DFT (r2SCAN) run on Ca2MgNi16(02-21) slab (space group R3m) finished: specific surface energy = 1.89 J/m2
r2SCAN+rVV10 run on orthorhombic CaTiO3 (010) with a fcc Pt (100) overlayer finished: shortest interatomic distance across the interface = 2.05 Å, dipole potential step across the interface = 0.978 eV
r2SCAN+rVV10 run on tetragonal BaTiO3 (100) with an orthorhombic PbCl2 (100) overlayer finished: work of separation = 0.870 J/m2, shortest interatomic distance across the interface = 2.34 Å, dipole potential step across the interface = 0.846 eV
r2SCAN+rVV10 with HSE06 band edges run on orthorhombic SrZnO2 (001)/hexagonal ZnO (0001)A heterostructure finished: barrier height for holes going from the film to the substrate = 0.777 eV, barrier height for electrons going from the substrate to the film = 2.11 eV
r2SCAN+rVV10 run on orthorhombic Pd3B (110) with a monoclinic Nb2Se3 (10-1) overlayer finished: work of separation = 1.26 J/m2, shortest interatomic distance across the interface = 2.48 Å, contact potential difference V_CPD = -0.100 eV
HSE06 + spin-orbit coupling run on GaAs/In0.3125Al0.6875As0.125P0.875 heterostructure on a (001) GaAs substrate finished: barrier height for electrons going from the first layer to the second layer = 0.0248 eV, barrier height for holes going from the first layer to the second layer = 0.732 eV, calculated energy gap of the first layer = 1.30 eV, calculated energy gap of the second layer = 2.06 eV
r2SCAN+rVV10 run on tetragonal ZrO2 (100) with a monoclinic CuAl (11-2) overlayer (remark: this method failed a lab check: work of separation) finished: work of separation = 1.61 J/m2
r2SCAN+rVV10 run on rhombohedral NaErS2 (0001) with a hexagonal Cd (0001) overlayer (remark: this method failed a lab check: work of separation) finished: work of separation = 0.436 J/m2
r2SCAN+rVV10 run on monoclinic Zn2V2O7 (110) with a rhombohedral Bi (0001) overlayer finished: shortest interatomic distance across the interface = 3.01 Å, dipole potential step across the interface = -1.12 eV
HSE06 + spin-orbit coupling run on In0.875Ga0.125As/In0.8125Al0.0625Ga0.125As on GaSb(001) finished: barrier height for electrons going from the first layer to the second layer = 0.0815 eV, barrier height for holes going from the first layer to the second layer = 0.0192 eV, calculated energy gap of the first layer = 0.218 eV, calculated energy gap of the second layer = 0.319 eV
r2SCAN+rVV10 run on orthorhombic La4O4Se3 (010) with a fcc Cu (111) overlayer finished: shortest interatomic distance across the interface = 2.11 Å, dipole potential step across the interface = 2.38 eV
r2SCAN+rVV10 run on Os(0001) on CaF2(110) (fluorite structure) finished: vertical distance across the interface = 2.22 Å